First-principles data

Calculations on Mo_{Cu} in tetra-auricupride (AuCu) (1 in 16) with MACE-MPA-0 (machine-learned potential) yield an energy of substitution of 1.79 eV. Calculations on As_{Ge} (next to 2 Ge and 2 Sn) in Ge1 Sn1 (space group P4̄m2, #115) (1 in 16) with MACE-MPA-0 (machine-learned potential) yield an energy of substitution of 0.00 eV. With SevenNet-0 (machine-learned potential), we obtain for Br_{S} (site 2 of 2) in Ag1 S2 Se1 Y4 (space group P2/m, #10) (1 in 8) an energy of substitution of 2.08 eV. Calculations on Pb_{Cu} in Ba1 Cu1 La1 S3 (space group Pnma, #62) (1 in 8) with AM05 (remark: doubtful: it includes the strain energy of another functional's geometry) yield an energy of substitution of 2.74 eV.